DFT results

Formula; Space group; Case; Functional; Remark; Result; lab value
Rb₄SSe; No. 166; -; rVV10; -; conduction-band effective mass 0.30 mₑ; -
PtIr; No. 59; -; rMS-RPBEl; -; V/N 14.5 Å³ per atom; -
Co₅Ni; No. 123; -; AM05; -; magnetic moment 1.43 Bohr magnetons per atom; -
α-quartz germanium oxide; -; [11̄00], [112̄0] shear strain component = +4.5%; HSE06; -; theoretical minimum vertical band gap 5.464 eV; unstrained GeO2 (hexagonal, quartz type, P3121): band gap = 6.6 eV
TiRuAl₂; No. 216; +2.4% biaxial strain parallel to (001), zero out-of-plane strain; PBE0; -; theoretical band gap 1.45 eV; -
TiNbTa₄; No. 216; -; r2SCAN; -; near-Fermi-level density of states (DOS, window half-width ≈ 0.2 eV) 1.665 states/eV per atom; -
La5PdSn2; I4/mmm; -; LAK; doubtful: it includes the strain energy of another functional's geometry; heat of formation -0.40 eV per atom; -
NaAgZnSnS4; I-4; -; PET-OMat-S (machine-learned potential); -; V/N 24.4 Å³ per atom; -
tantalum(IV) selenide; No. 166; [112̄0] axis strained uniaxially by -1.5%; rVV10; without LO-TO splitting; top zone-centre optical mode 254 cm^-1; -
Pd₂In; No. 227; at the lattice parameters of Ni₂In; r2SCAN; -; "⟨d_NN⟩ 2.574 Å; avg. NN distance at the Pd site (6 neighbors) 2.434 Å"; -
Zn₂AlIn₃O₈; No. 166; -; r²SCAN+D4; -; V/N 11.8 Å³ per atom; -
YRuCu; No. 74; (001) in-plane biaxial strain of -2%; PET-OMat-S (machine-learned potential); -; "strain energy per atom 7.455 meV per atom; ⟨σ_∥⟩ (tension positive) -3.655 GPa"; -
beryllium peroxide; No. 205; -; PBEsol; -; V/N 6.5 Å³ per atom; -
Mg₃GaN; No. 221; -; HSE06; -; V/N 15.6 Å³ per atom; -
Zr₂PdBi₃; No. 115; at the lattice parameters of Zr₂PdSb₃; PBEsol; -; wavenumber of the lowest-lying optical phonon at the Brillouin zone centre (negative if imaginary) 58.68 cm^-1; -
Be₃Hg₂ZnS₆; No. 156; (0001) in-plane biaxial strain of -1.2%; sX-LDA; -; theoretical band gap 0.81 eV; -
CuHg₂GaTe₄; No. 121; -; r²SCAN0; -; theoretical minimum vertical band gap 1.288 eV; -
CaInO₂Cl; No. 12; -; PBEsol; -; heat of formation -2.16 eV per atom; -
indium(II) oxide; No. 139; -; PBEsol; -; "mass density 6.034 g/cc; ⟨d_NN⟩ 2.188 Å; lattice parameter along the a axis 3.900 Å; cell length c 9.467 Å; avg. NN distance at the In site (4 neighbors) 2.188 Å"; -
LuScSi; No. 139; -; PBEsol; -; K_0 81 GPa; -
Cd₂Zn₂S₃Se; No. 25; -; r2SCAN; -; "wavenumber of the lowest-lying optical phonon at the Brillouin zone centre (negative if imaginary) 45.19 cm^-1; orientationally averaged electronic relative permittivity ε_r,∞ 5.755; directionally averaged long-wavelength refractive index 2.399"; -
InAsO₂; No. 166; -; SevenNet-l3i5 (machine-learned potential); -; wavenumber of the lowest-lying optical phonon at the Brillouin zone centre (negative if imaginary) -165.9 cm^-1; -
InGa₂AlSb₄; No. 38; -; r2SCAN; -; V/N 30.5 Å³ per atom; -
Sr₂Se₃; No. 109; -; HISS+SOC; -; conduction-band effective mass 0.39 mₑ; -